Computed values

[r2SCAN+U] FeMnO₆Y₂ (P2₁/c, No. 14): formation enthalpy = -3.0 eV/atom
[DFT-PBEsol] KN₃ (P4/mmm, No. 123): density = 1.97 g/cm³ [experimental value: KN3 (I4/mcm): density = 2.038 g/cm³]
[vdW-DF-cx] Bi₅Br₇ (Cm, No. 8): net magnetic moment μ = 0.0 μ_B/atom
[r2SCAN+U+rVV10] Cl₅Mo (P1̄, No. 2) (remark: the magnetic order is undecided): net magnetic moment μ = 0.2 μ_B/atom